{"formula": "LuTaO4", "sg": "P-4m2", "xc": "PET-OMat-S (machine-learned potential)", "remark": "without LO-TO splitting", "top optical phonon [cm-1]": 658}
{"formula": "monoclinic Ti2SrBaO6", "sg": "Pm", "case": "(100) in-plane biaxial strain of +2.4%", "experimental value": "Ba0.5Sr0.5TiO3 (alloy, Pm-3m): optical gap = 3.96 eV (film)", "xc": "rVV10", "calculated band gap [eV]": 1.82}